Task: estimate the ωB97X-D3(BJ) result for gaseous YH(NMe2)2 (name: bis(dimethylamido)hydridoyttrium).
Answer: Y–H interatomic distance (central atom to ligand) 2.038 Å, Y–N interatomic distance (central atom to ligand) 2.129 Å, angle H-Y-N 120 ° and angle between two Y–N bonds 120 °